PuTc2Ge2C in P4/mmm was studied in DFT-r2SCAN, where its centroid of the occupied Ge 4s PDOS (EF = 0) equals -9.76 eV, its per-atom electron population of the occupied Ge(4p) states equals 2.6, its centroid of the occupied Ge 4p PDOS (EF = 0) equals -3.87 eV, its per-atom electron population of the occupied C(2p) states equals 3.0 and its centroid of the occupied C 2p PDOS (EF = 0) equals -4.79 eV.